Calculated properties

Task: estimate the MS0 result for hexagonal Sr₂AuCuP₂ [P6̄m2, no. 187].
Answer: formation energy -0.9 eV per atom

Task: estimate the RPA@PBEsol result for tetragonal Rh₂CoSn [I4/mmm, no. 139] (remark: doubtful: it includes the strain energy of another functional's geometry).
Answer: formation energy -0.3 eV per atom

Task: estimate the r2SCAN meta-GGA result for monoclinic Zr₂Co₂Cu [C2/c, no. 15].
Answer: formation energy -0.1 eV per atom

Task: estimate the MS-PBEl result for orthorhombic InGaPAs [Pmm2, no. 25] (remark: doubtful: it includes the strain energy of another functional's geometry).
Answer: formation energy -0.3 eV per atom

Q: What does r2SCAN meta-GGA give for Cd5SnS5Se [P3m1] (remark: doubtful: it includes the strain energy of another functional's geometry)?
A: The formation energy is -0.7 eV per atom.

Q: What does HSE06 hybrid DFT give for monoclinic Fe₅Ni₄Si₃ [C2/m, no. 12] (remark: doubtful: it includes the strain energy of another functional's geometry)?
A: The formation energy is -0.2 eV per atom.

As measured, Na2SO4 (Cmcm) has a formation enthalpy of -2.0499 eV/atom (III, 298 K).
Task: estimate the AM05 result for orthorhombic anhydrous sodium sulfate (Na₂SO₄) [Cmcm, no. 63].
Answer: formation energy -1.8 eV per atom

Q: What does DFT-LDA give for CrPt3 [P63/mmc] (remark: doubtful: it includes the strain energy of another functional's geometry)?
A: The formation energy is -0.1 eV per atom.

Task: estimate the DFT (PBEsol) result for trigonal MnCo₃Al₂ [P3̄m1, no. 164].
Answer: formation energy -0.4 eV per atom

Q: What does r2SCAN meta-GGA give for marcasite-type iridium pernitride?
A: The formation energy is 0.4 eV per atom.

Experimentally, TaN (phase not stated) has a formation enthalpy of -252.4 kJ/mol (298 K).
Q: What does PET-MAD-S 1.6 (machine-learned potential) give for θ-TaN [P-6m2]?
A: The formation energy is -1.3 eV per atom.

Task: estimate the DFT (PBEsol) result for monoclinic Au₃AlSbP [P2₁/m, no. 11].
Answer: formation energy -0.1 eV per atom